Simulation summary

| compound | symmetry | method | formation energy [eV per atom] | experimental value |
|---|---|---|---|---|
| Ag$_{2}$Se | Fm-3m | r2SCAN | -0.09 | Ag2Se (P212121): formation enthalpy = -9 kcal/mol (298 K) |
| CsLu$_{2}$O$_{3}$(OH) | I4mm | r2SCAN+rVV10 | -2.83 | - |
| KLa$_{3}$P$_{2}$S$_{2}$ | R-3m | r2SCAN+rVV10 | -2.01 | - |
| LiCo$_{3}$CrO$_{5}$ | C2 | r2SCAN+U | -1.66 | - |
| S6Cl2 | C2 | r2SCAN+D4 | -0.07 | - |
| LiAgGa2S4 | I-4 | HSEsol | -0.91 | - |
| V$_{2}$O$_{5}$ | P2$_{1}$/m | r2SCAN+rVV10 | -2.45 | V2O5 (Pmmn): formation enthalpy = -1600 kJ/mol (298 K) |
| KCoH$_{8}$ | I-4m2 | r2SCAN | -0.04 | - |
| RbBiCdTe$_{3}$ | Cmcm | r2SCAN+rVV10 | -0.66 | - |
| Li$_{2}$CaAs$_{2}$ | I4/mmm | HSEsol | -0.91 | - |
| LuCu3BeS4 | Pc | r2SCAN | -0.95 | - |
| double perovskite Ca$_{2}$CrWO$_{6}$ | - | PBE | -2.50 | - |